Relaxed structures from a DFT study of one Cs atom on free-standing monolayer 1T-TiS2 with two S vacancies, one in each face and as close as they can be

They can include metastable forms and reference structures, such as a clean host or a free molecule. Learned potentials proposed many of the starting structures, and made any amorphous part.

A slab (CsS30Ti16, net moment 3 μB), relaxed in r2SCAN+rVV10:
47
Lattice="13.645 0 0 -6.8225 11.8169 0 0 0 17" pbc="T T F"
S 4.409 2.55 6.157
S 10.927 2.591 6.175
S 7.706 8.17 6.172
S 7.673 2.488 6.286
S -0.882 5.424 6.279
S 2.568 5.395 6.256
S 5.987 5.403 6.289
S 9.32 5.382 6.263
S -2.567 8.343 6.278
S 0.824 8.356 6.274
S 4.233 8.402 6.325
S -0.865 11.349 6.255
S 2.569 11.288 6.323
S 0.779 2.305 6.372
S -4.432 11.343 6.364
Ti 2.843 1.643 7.437
Ti 12.505 1.924 7.578
Ti 7.92 9.874 7.57
Ti 6.071 1.491 7.718
Ti 9.286 1.471 7.699
Ti 0.862 4.492 7.658
Ti 4.323 4.515 7.722
Ti 10.981 4.562 7.718
Ti 9.439 7.232 7.718
Ti 2.465 7.289 7.682
Ti 5.916 7.312 7.699
Ti -0.874 7.377 7.659
Ti -2.5 10.322 7.658
Ti 0.719 10.311 7.686
Ti 7.661 4.425 7.792
Ti 3.947 10.162 7.833
S 11.292 0.473 8.909
S 6.056 9.553 8.9
S 4.166 0.52 9.04
S 2.532 3.352 9.04
S 7.663 0.461 9.147
S 5.947 3.437 9.15
S 9.357 3.431 9.144
S -0.895 3.514 9.147
S 0.809 6.376 9.125
S 4.23 6.413 9.146
S 7.647 6.394 9.142
S -4.23 9.291 9.142
S -0.901 9.333 9.127
S -2.541 6.415 9.182
S 2.43 9.283 9.209
Cs 0.928 0.524 10.843
